{"compound": "Al3PSb2", "space_group": "Pm, No. 6", "system": "neutral Sb vacancy (site 2 of 4), 48-atom supercell, referenced to the pure elements", "method": "GGA-PBEsol", "formation energy [eV]": 3.08}
{"compound": "Ca9Sn3O2", "space_group": "P-3m1", "system": "neutral O vacancy, 28-atom cell, from the pure elements", "method": "r²SCAN", "formation energy [eV]": 7.02}
{"compound": "Mg4Au2Sn", "space_group": "R-3m, No. 166", "system": "neutral Mg-on-Au antisite defect, 28-atom supercell, referenced to the pure elements", "method": "vdW-DF3-opt1", "remark": "doubtful: it includes the strain energy of another functional's geometry", "formation energy [eV]": 1.57}
{"compound": "La2PdGe2", "space_group": "C2/m, No. 12", "system": "neutral Ge-on-Pd antisite defect, 30-atom supercell, referenced to the pure elements", "method": "rev-vdW-DF2", "remark": "doubtful: it includes the strain energy of another functional's geometry", "formation energy [eV]": 0.70}
{"compound": "Fe5GaP", "space_group": "P4/mmm", "system": "neutral Ga-on-P antisite, 28-atom cell, from the pure elements", "method": "GGA-PBEsol", "formation energy [eV]": 2.37}
{"compound": "CsClF6", "space_group": "R-3, No. 148", "system": "neutral interstitial H atom, 24-atom supercell, referenced to the pure elements", "method": "r2SCAN+D3(BJ)-ATM", "remark": "doubtful: it includes the strain energy of another functional's geometry", "formation energy [eV]": -2.22}
{"compound": "Ca2Pd3Ag", "space_group": "P63/mmc", "system": "neutral Ag vacancy, 36-atom cell, from the pure elements", "method": "TPSS", "remark": "doubtful: it includes the strain energy of another functional's geometry", "formation energy [eV]": 1.13}
{"compound": "ordered PbS0.125Se0.75Te0.125", "space_group": "Cmmm, No. 65", "system": "neutral Pb vacancy (next to 1 S and 5 Se), 32-atom supercell, referenced to the pure elements", "method": "PET-OMat-S (machine-learned potential)", "formation energy [eV]": 1.89}